Calculated properties

ordered Hf0.5Zr0.5As0.5P0.5 (P63mc) was studied in r2SCAN, where its DOS within ~0.2 eV of E_F equals 0.252 states/eV per atom. NbZr2SiC4 (P3m1) was studied in HSE06, where its DOS within ~0.2 eV of E_F equals 0.352 states/eV per atom. Within TM, Ba2CoGa (R3m) (using the Ba2PtGa cell parameters) is found to have a DOS within ~0.2 eV of E_F of 1.247 states/eV per atom. Ti3WRu2 (P4/mmm) was studied in HISS, where its DOS within ~0.2 eV of E_F equals 0.427 states/eV per atom. Sc3Se2S2 (C2/m) was studied in AM05, where its DOS within ~0.2 eV of E_F equals 0.299 states/eV per atom. NbPdAl (P63/mmc) (using the NbPdGa cell parameters) was studied in optB86b-vdW, where its DOS within ~0.2 eV of E_F equals 0.683 states/eV per atom. Mo2B3 (Imm2) was studied in MS0, where its DOS within ~0.2 eV of E_F equals 0.319 states/eV per atom. Within LDA, Cu3Al (I4/mmm) is found to have a DOS within ~0.2 eV of E_F of 0.308 states/eV per atom and a ⟨v_F⟩ of 9.696 10⁵ m/s. GaAl4N2Sb3 (I-4m2) was studied in r2SCAN, where its DOS within ~0.2 eV of E_F equals 0.354 states/eV per atom. ZrPd5 (Cmmm) was studied in r2SCAN, where its DOS within ~0.2 eV of E_F equals 0.345 states/eV per atom. TiAg2 (Cmcm) was studied in PBEsol (remark: not the ground state), where its DOS within ~0.2 eV of E_F equals 0.495 states/eV per atom, its spin polarization around the Fermi energy equals 21.46 %, its maximum local spin moment equals 0.502 μB and its ρ_0λ averaged over transport directions equals 20.00 10⁻¹⁶ Ω m². Ti6PtSn (Pm-3) was studied in rSCAN, where its DOS within ~0.2 eV of E_F equals 1.008 states/eV per atom. HfTaNbRu3 (P4mm) was studied in PBEsol, where its DOS within ~0.2 eV of E_F equals 0.844 states/eV per atom, its polycrystalline shear modulus in the Voigt-Reuss-Hill approximation equals 80.07 GPa, its VRH-averaged elastic modulus E equals 216.2 GPa, its elastic constant C11 equals 370.6 GPa, its elastic constant C12 equals 158.0 GPa and its elastic constant C13 equals 202.0 GPa. ScIrPdIn (I-4m2) was studied in r2SCAN, where its DOS within ~0.2 eV of E_F equals 0.410 states/eV per atom and its ⟨v_F⟩ equals 5.889 10⁵ m/s. Ti2Mo2Ru (I4/mmm) was studied in HSE06, where its DOS within ~0.2 eV of E_F equals 0.410 states/eV per atom. ordered Sn0.5Ge0.4Si0.1 (Imm2) (at 2 GPa) was studied in r2SCAN, where its DOS within ~0.2 eV of E_F equals 0.042 states/eV per atom. RuPdAs (F-43m) was studied in PBEsol+SOC, where its DOS within ~0.2 eV of E_F equals 0.474 states/eV per atom. Ca2PtAuP2 (P-6m2) (+4.5% biaxial strain in the (001) plane) was studied in PBEsol+SOC, where its DOS within ~0.2 eV of E_F equals 0.276 states/eV per atom. Within LDA, Zr3Se4Te2 (P-3m1) is found to have a DOS within ~0.2 eV of E_F of 0.233 states/eV per atom. Within HSE06, Li2Zn (Cmcm) is found to have a DOS within ~0.2 eV of E_F of 0.358 states/eV per atom. ScCu5 (P6/mmm) was studied in HISS+SOC, where its DOS within ~0.2 eV of E_F equals 0.413 states/eV per atom. ZrTaC (C2/m) was studied in r2SCAN+SOC, where its DOS within ~0.2 eV of E_F equals 0.527 states/eV per atom. Ti2CuGe (P4/mmm) (+0.5% biaxial strain in the (001) plane) was studied in r2SCAN, where its DOS within ~0.2 eV of E_F equals 0.923 states/eV per atom, its ⟨v_F⟩ equals 2.637 10⁵ m/s, its strain energy per atom equals 0.327 meV atom⁻¹ and its mean in-plane stress σ_∥ (positive = tensile) equals 0.609 GPa. Within r2SCAN, 4H-Ag (P63/mmc) (+1.2% uniaxial strain along [11-20]) is found to have a DOS within ~0.2 eV of E_F of 0.267 states/eV per atom, a ⟨v_F⟩ of 14.18 10⁵ m/s, a strain energy per atom of 0.752 meV atom⁻¹ and a σ (uniaxial, tension positive) of 1.121 GPa.